InGaZnO4 with an amorphous structure, interstitial H (charge -1; with two electrons trapped on metals) | DFT-r2SCAN (remark: not checked against measurements; a learned potential made the glass; without the cell's charged background, about 0.2 eV higher per unit of positive charge; with the core hole its sign may differ; some sites may ionize in a larger cell; some sites aren't minima in HSE06; most sites include a lasting rearrangement of the glass; most sites are probably less stable than at charge +1) | initial-state O 1s binding-energy shift (averaged over the O other than a hydroxyl's within 4 Å of the defect, relative to the same atoms without it, mean over 63 sites) -0.06 eV | initial-state O 1s binding-energy shift (averaged over the O other than a hydroxyl's within 4 Å of the defect, relative to the same atoms without it, lowest of 63 sites) -0.40 eV | initial-state O 1s binding-energy shift (averaged over the O other than a hydroxyl's within 4 Å of the defect, relative to the same atoms without it, highest of 63 sites) 0.31 eV